Computed values

K migration by the vacancy mechanism in OsAl (Pm-3m) (on Os's site, paired with a vacancy of Os) was studied in r²SCAN (remark: not checked against measurements; an upper bound; activation energies built on it missed their lab check), where its activation energy for migration in three dimensions equals 3.22 eV and its highest saddle-point energy for solute jumps, relative to the most stable solute–vacancy pair equals 0.34 eV.

Within r²SCAN, migration of the Be interstitial in TaC (Fm-3m) (remark: not checked against measurements) is found to have an activation energy for migration in three dimensions of 2.22 eV and a dissolution energy of Be at the rate-limiting saddle point (reference: bulk beryllium) of 5.86 eV.

Within PBEsol on r2SCAN geometries, migration of the Li interstitial in HfC (Fm-3m) (remark: not checked against measurements) is found to have an activation energy for migration in three dimensions of 1.61 eV and a dissolution energy of Li at the rate-limiting saddle point (reference: bulk lithium) of 5.24 eV.

Within PBEsol on r2SCAN geometries, Hf diffusion via vacancies in ZrB2 (P6/mmm) (on Zr's site, paired with a vacancy of Zr) (remark: not checked against measurements; activation energies built on it missed their lab check) is found to have a migration barrier within the (001) plane of 6.34 eV, an upper-bound activation energy for migration in three dimensions of 8.50 eV and a highest saddle-point energy for solute jumps, relative to the most stable solute–vacancy pair of 6.34 eV.

Migration of the Cr interstitial in TaN (P-6m2) was studied in optB86b-vdW on r2SCAN geometries (remark: not checked against measurements), where its migration barrier within the (001) plane equals 3.29 eV, its upper-bound activation energy for migration in three dimensions equals 3.77 eV and its dissolution energy of Cr at the rate-limiting saddle point (reference: bulk chromium) equals 11.74 eV.

Within r²SCAN, Cd migration by the vacancy mechanism in IrAl (Pm-3m) (on Al's site, paired with a vacancy of Al) (remark: not checked against measurements; the ideal crystal is unstable in this method; activation energies built on it missed their lab check) is found to have an activation energy for migration in three dimensions of 2.36 eV and a highest saddle-point energy for solute jumps, relative to the most stable solute–vacancy pair of 2.36 eV.

Within GGA-PBEsol, migration of the Hf interstitial in corundum (Al2O3) (path: the lowest for long-range travel along one line, charge +2) (remark: not checked against measurements) is found to have an activation energy for migration of 2.52 eV, a pressure derivative of the migration barrier, dE_m/dP of 0.8 Å3, a biaxial strain sensitivity of the activation energy for migration, (001) plane, tension positive of -74 meV/%, a smallest signed change in migration barrier per unit tensile strain over all orientations, uniaxial stress along [100] of -89 meV/% and an upper limit over orientations of the slope of hopping barrier versus tensile strain, uniaxial loading along [100] of 28 meV/%.

Within RPBE on r2SCAN geometries, Ta diffusion via vacancies in TiB2 (P6/mmm) (on Ti's site, paired with a vacancy of Ti) (remark: not checked against measurements; activation energies built on it missed their lab check) is found to have a migration barrier within the (001) plane of 7.35 eV, an upper-bound activation energy for migration in three dimensions of 10.33 eV and a highest saddle-point energy for solute jumps, relative to the most stable solute–vacancy pair of 7.35 eV.

Within GGA-PBEsol, V migration by the interstitial mechanism in CuAu-I ordered InGaAs2 (P-4m2) (an ordered alloy, path: the lowest for long-range travel within one plane, charge +2) (remark: an unconfirmed saddle; not checked against measurements) is found to have an activation energy for migration of 0.79 eV, a pressure derivative of the migration barrier, dE_m/dP of 13.1 Å3, a biaxial strain sensitivity of the activation energy for migration, (001) plane, tension positive of -47 meV/%, a min. dE_m/dε over orientations (uniaxial stress ∥ [100], tetragonal cell, tensile ε > 0) of -40 meV/% and a maximum strain derivative of the migration barrier over orientations, for tensile strain under uniaxial stress along [100] of the tetragonal cell of -3 meV/%.

Within r²SCAN, Cr diffusion via vacancies in Al3Ru2 (I4/mmm) (on Al's site, paired with a vacancy of Al) (remark: not checked against measurements; an upper bound; activation energies built on it missed their lab check) is found to have a migration barrier within the (001) plane of 0.92 eV, an upper-bound activation energy for migration in three dimensions of 3.68 eV and a highest saddle-point energy for solute jumps, relative to the most stable solute–vacancy pair of 0.66 eV.

diffusion of the pair of substitutional Ti and a vacancy on Si sites in bulk fluorite NiSi2 was studied in GGA-PBEsol (remark: not checked against measurements), where its diffusion barrier equals 1.24 eV.

Migration of the Rh interstitial in NbB2 (P6/mmm) was studied in RPBE on r2SCAN geometries (remark: not checked against measurements), where its migration barrier within the (001) plane equals 3.42 eV, its upper-bound activation energy for migration in three dimensions equals 3.60 eV, its dissolution energy of Rh at the rate-limiting saddle point (reference: bulk rhodium) equals 9.21 eV, its ΔE (true interstitial − most stable form, on a host atom's site) equals 3.32 eV and its activation energy for migration as a true interstitial, with no stop on a host atom's site equals 0.16 eV.

Sb diffusion via vacancies in Mo (Im-3m) (on Mo's site, paired with a vacancy of Mo) was studied in r²SCAN (remark: not checked against measurements), where its activation energy for migration in three dimensions equals 1.87 eV, its highest saddle-point energy for solute jumps, relative to the most stable solute–vacancy pair equals 0.65 eV and its vacancy–solute binding energy, positive for attraction equals 0.73 eV.

diffusion of the pair of substitutional Ti and a vacancy on Rh sites in bulk CsCl-type RhAl was studied in r²SCAN (remark: not checked against measurements; not relaxed in its magnetic state), where its diffusion barrier equals 3.81 eV.

Rh diffusion via vacancies in ZrN (Fm-3m) (on N's site, paired with a vacancy of N) was studied in RPBE on r2SCAN geometries (remark: not checked against measurements; activation energies built on it missed their lab check), where its activation energy for migration in three dimensions equals 3.04 eV and its highest saddle-point energy for solute jumps, relative to the most stable solute–vacancy pair equals 2.10 eV.

Migration of the Rh interstitial in IrO2 (P42/mnm) was studied in PBEsol on r2SCAN geometries (remark: not checked against measurements), where its energy barrier for migration parallel to [001] equals 0.18 eV, its activation energy for migration in three dimensions equals 1.82 eV and its dissolution energy of Rh at the rate-limiting saddle point (reference: bulk rhodium) equals 5.35 eV.

Within HSE06, migration of the Co interstitial in monoclinic ZrO2 (path: the lowest for long-range travel within one plane, charge +3) (remark: a change of spin could lower the barrier; not checked against measurements) is found to have an activation energy for migration of 2.99 eV.

Vacancy-mediated Sb diffusion on the C sublattice in cubic diamond (C) (path: the lowest for long-range travel, charge -1) was studied in r²SCAN (remark: depends on the cell's size), where its activation energy for migration equals 10.07 eV.

Within optB86b-vdW on r2SCAN geometries, K diffusion via vacancies in Os (P63/mmc) (on Os's site, paired with a vacancy of Os) (remark: not checked against measurements) is found to have a migration barrier within the (001) plane of 3.23 eV, an upper-bound activation energy for migration in three dimensions of 3.36 eV, a highest saddle-point energy for solute jumps, relative to the most stable solute–vacancy pair of 3.23 eV and a vacancy–solute binding energy, positive for attraction of 1.56 eV.

diffusion of the pair of substitutional Ta and a vacancy on Si sites along the (114)[1-10] symmetric tilt grain boundary in C11b MoSi2 was studied in r²SCAN (remark: not checked against measurements; may depend on the cell's width), where its barrier height for diffusive migration along [1-10] equals 2.96 eV and its minimum migration barrier over directions, relative to the bulk value equals 1.73 eV.

Within optB86b-vdW on r2SCAN geometries, Pt migration by the interstitial mechanism in Ta4N5 (I4/m) (remark: not checked against measurements) is found to have an energy barrier for migration parallel to [001] of 4.43 eV, an upper-bound activation energy for migration in three dimensions of 4.45 eV and a dissolution energy of Pt at the rate-limiting saddle point (reference: bulk platinum) of 8.85 eV.

Within r²SCAN, diffusion of the pair of substitutional W and a vacancy on Ni sites along the (011) twin boundary in MnP-type NiSi (remark: not checked against measurements) is found to have a barrier height for diffusive migration along [100] of 2.42 eV, a barrier height for diffusive migration along [01-1] of 2.42 eV, a minimum migration barrier over directions, relative to the bulk value of 0.22 eV and a migration barrier in the easiest direction minus the bulk's, plus the segregation energy of -0.26 eV.

Within GGA-PBEsol, diffusion of the interstitial O in bulk tetragonal WSi2 (remark: the same calculation in r2SCAN missed its lab check) is found to have a diffusion barrier of 0.96 eV.

Within GGA-PBEsol, migration of the Hf interstitial in anatase TiO2 (I41/amd) (path: the lowest for long-range travel, charge +4) (remark: not checked against measurements) is found to have an activation energy for migration of 1.89 eV, a pressure derivative of the migration barrier, dE_m/dP of -2.5 Å3, a biaxial strain sensitivity of the activation energy for migration, (001) plane, tension positive of 31 meV/%, a smallest signed change in migration barrier per unit tensile strain over all orientations, uniaxial stress along [100] of -90 meV/% and an upper limit over orientations of the slope of hopping barrier versus tensile strain, uniaxial loading along [100] of 116 meV/%.

Vacancy-mediated Sn diffusion on the Nb sublattice in Nb (path: the lowest for long-range travel) was studied in r²SCAN (remark: an unconfirmed saddle), where its activation energy for migration equals 0.71 eV.

Migration of the Ta interstitial in VN (P-6m2) was studied in RPBE on r2SCAN geometries (remark: not checked against measurements; a lower path may be missing), where its migration barrier within the (001) plane equals 3.35 eV and its dissolution energy of Ta at the rate-limiting saddle point (reference: bulk tantalum) equals 12.51 eV.

Within RPBE on r2SCAN geometries, Au migration by the vacancy mechanism in W (Pm-3n) (on W's site, paired with a vacancy of W) (remark: not checked against measurements) is found to have an activation energy for migration in three dimensions of 3.26 eV, a highest saddle-point energy for solute jumps, relative to the most stable solute–vacancy pair of 2.08 eV and a vacancy–solute binding energy, positive for attraction of 0.52 eV.

Within RPBE on r2SCAN geometries, Bi diffusion via vacancies in Ti5Si3 (P63/mcm) (on Ti's site, paired with a vacancy of Ti) (remark: not checked against measurements; activation energies built on it missed their lab check) is found to have an energy barrier for migration parallel to [001] of 2.29 eV, an upper-bound activation energy for migration in three dimensions of 3.39 eV and a highest saddle-point energy for solute jumps, relative to the most stable solute–vacancy pair of 2.29 eV.

Migration of the vanadium interstitial in RhSi (Pnma) (axes b < a < c) was studied in r²SCAN (remark: not checked against measurements), where its energy barrier for migration parallel to [010] equals 0.68 eV, its migration barrier within the (100) plane equals 0.84 eV, its activation energy for migration in three dimensions equals 1.13 eV and its dissolution energy of V at the rate-limiting saddle point (reference: bulk vanadium) equals 3.65 eV.

Migration of the S interstitial in ZnO (path: the lowest for long-range travel within one plane, charge +2) was studied in r²SCAN (remark: not checked against measurements), where its activation energy for migration equals 0.86 eV.

Migration of the Re interstitial in TaB2 (P6/mmm) was studied in PBEsol on r2SCAN geometries (remark: not checked against measurements), where its migration barrier within the (001) plane equals 3.45 eV, its upper-bound activation energy for migration in three dimensions equals 4.20 eV, its dissolution energy of Re at the rate-limiting saddle point (reference: bulk rhenium) equals 12.08 eV, its ΔE (true interstitial − most stable form, on a host atom's site) equals 2.40 eV and its activation energy for migration as a true interstitial, with no stop on a host atom's site equals 1.38 eV.

Sb migration by the interstitial mechanism in Ni2Si (Pnma) (axes b < a < c) was studied in r²SCAN (remark: not checked against measurements; the whole cell distorts, so it may depend on the cell's size), where its energy barrier for migration parallel to [010] equals 2.09 eV, its activation energy for migration in three dimensions equals 2.28 eV and its dissolution energy of Sb at the rate-limiting saddle point (reference: bulk antimony) equals 7.74 eV.